DFT results

When the reaction O-H* + MoCl5 → O-MoCl4* + HCl at a full inhibitor layer of CF3COOH (bound by CF3COOH + OH* → C2O2F3* + H2O; 3.4 per nm²), less one molecule per cell, on a-SiO<sub>2</sub> (4.1 OH/nm²) (slab cell with a surface area of 1.45 nm²) is calculated with r2SCAN+rVV10 (remark: not checked against measurements; one patch of a glass that a learned potential made; the slab has a lower form), the apparent barrier (transition state vs. separated reactants) is 0.34 eV, the activation energy from the adsorbed state is 1.07 eV, the ΔE‡ shift of the TS level by the inhibitor (inhibited − uninhibited, best site on each) is 0.75 eV, the energy of the adsorbed products relative to the separated reactants is 0.01 eV and the reaction energy from the separated reactants to the separated products is -0.01 eV. We ran optB88-vdW//r2SCAN+rVV10 on the reaction O-[C4H12NSi]* + MoO2Cl2 → O-MoOCl2(O[C4H12NSi])* at a full inhibitor layer of bis(dimethylamino)dimethylsilane (bound by SiMe2(NMe2)2 + H* → SiC4H12N* + C2H7N; 2.0 per nm²), less one molecule per cell, on β-Si<sub>3</sub>N<sub>4</sub>(0001) with surface group densities of 6.0 nm⁻² (OH) and 6.0 nm⁻² (NH) (slab cell with a surface area of 1.50 nm²) (remark: not checked against measurements; the slab has a lower form) and found that its apparent barrier (transition state vs. separated reactants) is 1.34 eV, its activation energy from the adsorbed state is 2.32 eV and its energy of the adsorbed products relative to the separated reactants is -0.53 eV. When the reaction Hf(NMe2)4 → C8H23HfN4* + H* (by C-H scission; Hf(NMe2)4 = tetrakis(dimethylamido)hafnium) at a full inhibitor layer of diethyl sulfide (bound by Et2S → C2H5S* + C2H5*; 2.5 per nm²) on bare Ru(0001) (1.57 nm² cell) is calculated with r2SCAN+rVV10 (remark: not checked against measurements; the inhibitors move aside, over an unknown barrier), the apparent barrier (transition state vs. separated reactants) is 0.22 eV, the activation energy from the adsorbed state is 1.11 eV, the ΔE‡ shift of the TS level by the inhibitor (inhibited − uninhibited, best site on each) is 3.80 eV and the energy of the adsorbed products relative to the separated reactants is -0.44 eV.